Calculations on an O atom (bonded to 2 In and 2 Zn; 3.42 Å from the defect) at an O vacancy holding two H (charge +2; as one H on metal and a hydroxyl; the missing O was bonded to 1 In, 1 Ga and 1 Zn; nearest metals Ga at 1.6 Å, Zn at 2.0 Å, Zn at 3.0 Å, In at 3.0 Å and In at 3.6 Å) in low-density amorphous InGaZnO$_4$ (5.24 g/cm³) with r2SCAN (remark: such values missed their lab check; a learned potential made the glass) yield a ¹⁷O quadrupole coupling constant (C_Q) of -1.68 MHz and an EFG asymmetry parameter η of 0.40.